Cr3GaMn2S8 [#166] by DFT-r2SCAN -> in-plane (ab) electron effective mass 0.54 m₀, electron effective mass along c 0.72 m₀
Al6AuCuTh2 [#99] by DFT-r2SCAN -> imaginary dielectric function ε_2 (interband only) at 0.5 eV 83, imaginary dielectric function ε_2 (interband only) at 0.75 eV 47, imaginary dielectric function ε_2 (interband only) at 1 eV 43, imaginary dielectric function ε_2 (interband only) at 1.25 eV 39, imaginary dielectric function ε_2 (interband only) at 1.5 eV 31, imaginary dielectric function ε_2 (interband only) at 2 eV 23
Fr8Sb2Te [#71] by r2SCAN+rVV10 -> V/N 52.8 Å³ per atom
SnAcH [#63] by DFT-r2SCAN -> optical dielectric constant (real part, 633 nm) 8.6, optical dielectric constant (imaginary part, 633 nm) 15
La4IrAsSe2 [P2/m] by r2SCAN+rVV10 -> unscreened Drude ħω_p 2.18 eV, lowest of the three principal unscreened plasma energies 1.83 eV, energy of the lowest plasmon mode 11.59 eV, solar absorptance at zero transmittance 67 %, daylight transmittance of a 10 nm film 48 %, width of the hyperbolic region 0.13 eV
C4H11BBrF4N [#11] by r2SCAN+rVV10 -> n-type DOS effective mass 4.3 m₀, effective density of states in the conduction band at 300 K 2.2e+20 cm⁻³, energy separation between the two lowest conduction bands 0.05 eV, effective hole mass 3.4 m₀, density of states effective mass of holes 8.4 m₀, effective valence band density of states (300 K) 6.1e+20 cm⁻³
SnHgRb2Se4 [#121] by DFT-HSE06 -> computed bandgap energy 2.44 eV
NaSeO2Cl [P21/m] by DFT-r2SCAN -> computed lowest direct bandgap 2.80 eV
Hf2CsBr9 [#13] by r2SCAN with spin–orbit coupling -> magnitude of the valence-band spin splitting 0.00 meV, valence-band spin-splitting coefficient α 0.00 eV Å, conduction band spin-splitting energy 0.00 meV, spin-splitting coefficient α for conduction electrons 0.00 eV Å
GaZrMg2 [#123] by DFT-r2SCAN (remark: metallic, and in good metals electrons carry most of the heat) -> B/G 1.43, longitudinal wave speed c_L 5.71 km/s, shear sound velocity 3.43 km/s, average sound velocity 3.80 km/s, T_Debye 420 K, minimal lattice thermal conductivity (k_min) 0.97 W/(m K)
AgIrMg4 [#12] by DFT-r2SCAN -> width of the hyperbolic region 0.00 eV, average interband ε₂ between 800 and 2500 nm 30
Ag2Sr2Ba7 [#8] by DFT-r2SCAN -> mean Bader effective charge Q_B of Ba 0.58 e, mean Bader effective charge Q_B of Sr -0.30 e, mean Bader effective charge Q_B of Ag -1.70 e
LaRhGa [P4/nmm] by DFT-r2SCAN -> Ga 4s orbital occupancy per atom 1.2, Ga 4s-band center vs. E_F (occupied states) -6.56 eV, Ga 4p orbital occupancy per atom 2.1, Ga 4p-band center vs. E_F (occupied states) -2.32 eV
InHf6N [#148] by DFT-r2SCAN -> formation enthalpy -0.55 eV atom⁻¹
Ga3PdY3Ge2 [#189] by DFT-r2SCAN -> R(450 nm) 54 %, R(550 nm) 50 %, R(633 nm) 54 %, R(650 nm) 53 %
RuTa2(P2O7)3 [P21/c] by DFT-r2SCAN -> hole eff. mass (b direction) 11 m₀